rev-vdW-DF2 gives the band of the Hf-Cl stretch of Cl bonded to Hf (the higher in wavenumber of 2 such; one mode per cell) at the reacting site after the step HfCl4 → HfCl3* + Cl* on clean p(2×2)-reconstructed Si(100) surface with asymmetric dimers (1.2 nm² cell) (remark: the product may have lower forms) a harmonic vibrational frequency of 383 cm-1.

HSE06 at r2SCAN's lattice predicts that the (Nb_Hf + H_i) complex in monoclinic HfO2 (P2_1/c) (charge 0, C1 symmetry, local vibrational mode: the 3rd highest of 3) has a harmonic frequency of 1001 cm-1.

DFT (r2SCAN) gives the (Ga_Si + C_i) complex in 4H-SiC (4H polytype, charge -1, Cs symmetry, local vibrational mode: the highest of 2, mainly a stretch of C-C) a harmonic frequency of 1580 cm-1, a harmonic LVM frequency (defect carbon as ¹³C instead of ¹²C) of 1550 cm-1 and a wavenumber ν̃ in the harmonic approximation (C-13 replacing one C-12 atom 1.34 Å away from the defect's C) of 1550 cm-1.

RPBE at r2SCAN's lattice predicts that the (H_i + O_i) complex in low quartz (SiO2) (charge +1, C1 symmetry, local vibrational mode: the 3rd highest of 3, mainly a stretch of O-O, in a phonon gap) (remark: its lab check passed, but had no case like this; may lie within the host's longitudinal optical band) has a harmonic frequency of 868 cm-1.